CdZn3Se3Te in Cm
functional: r²SCAN
ΔEf: -0.7 eV per atom

V4WRu in Cmmm
functional: MS-PBEl
remark: doubtful: it includes the strain energy of another functional's geometry
ΔEf: -0.3 eV per atom

rhombohedral Zn2NH in R-3m, No. 166
functional: RPA@r2SCAN
ΔEf: 0.3 eV per atom

trigonal ordered Mg0.125Cd0.5Hg0.375Se in P3m1, No. 156
functional: PET-MAD-S 1.6+D3(BJ) (machine-learned potential)
ΔEf: -0.6 eV per atom

orthorhombic PbSn3Te4 in Cmmm, No. 65
functional: HSE
ΔEf: -0.3 eV per atom

Rb2In2As2O in C2/m
functional: HSE
ΔEf: -0.8 eV per atom

orthorhombic NbWCN in Pmn2_1, No. 31
functional: OFR2
remark: doubtful: it includes the strain energy of another functional's geometry
ΔEf: -0.7 eV per atom

hexagonal ZrW2C in P6_3/mmc, No. 194
functional: GGA-PBEsol
ΔEf: 0.0 eV per atom

tetragonal LiBaInBi2 in I-4m2, No. 119
functional: r²SCAN
ΔEf: -0.7 eV per atom

orthorhombic Mg2AsN3 in Cmc2_1, No. 36
functional: LDA
ΔEf: -0.8 eV per atom

tetragonal Co2RuAl3 in P4/mmm, No. 123
functional: AM05
ΔEf: -0.6 eV per atom

rhombohedral Mg2Pb3S3Se2 in R-3m, No. 166
functional: PET-MAD-S 1.6 (machine-learned potential)
ΔEf: -1.0 eV per atom

tetragonal ordered Mg0.5Zn0.5O in P4/mmm, No. 123
functional: OFR2
remark: doubtful: it includes the strain energy of another functional's geometry
ΔEf: -2.1 eV per atom

trigonal Si5C in P3m1, No. 156
functional: HSE
ΔEf: 0.3 eV per atom

orthorhombic MgGeAsP in I2_12_12_1, No. 24
functional: PET-OMat-S (machine-learned potential)
ΔEf: -0.3 eV per atom

pilsenite (Bi4Te3) in R-3m, No. 166
functional: HSE
ΔEf: -0.2 eV per atom

monoclinic Zn3Hg3Se2S4 in Cm, No. 8
functional: r²SCAN
ΔEf: -0.6 eV per atom

Li6NO5I in F-43m
functional: vdW-DF2
ΔEf: -1.6 eV per atom

monoclinic ordered Sn0.125Si0.375Ge0.5 in Pm, No. 6
functional: GGA-PBEsol
ΔEf: 0.1 eV per atom

tetragonal SrZn2GeSi in I4mm, No. 107
functional: r2SCAN+D3(BJ)
remark: doubtful: it includes the strain energy of another functional's geometry
ΔEf: -0.4 eV per atom

tetragonal LuOBr in P4/nmm, No. 129
functional: LAK
remark: doubtful: it includes the strain energy of another functional's geometry
ΔEf: -3.2 eV per atom

rhombohedral ordered K0.5Li0.5NbO3 in R3m, No. 160
functional: MACE-MPA-0 (machine-learned potential)
ΔEf: -2.6 eV per atom

Fe2P-type Ni2P
functional: revTPSS
ΔEf: -0.5 eV per atom
experimental value: formation enthalpy = -44 kcal/mol (298 K)

rhombohedral SrAg4P2 in R-3m, No. 166
functional: PET-OMat-S (machine-learned potential)
ΔEf: -0.3 eV per atom